{"compound": "Y3Ag2Al7", "space_group": "R-3m", "method": "MACE-MPA-0 (machine-learned potential)", "bulk modulus B [GPa]": 83}
{"compound": "B1 Cu1 Hg2 Se4", "space_group": "I-4, No. 82", "system": "Al_B, site fraction 1/5", "method": "r2SCAN+D4", "substitution energy E_sub [eV]": -2.1}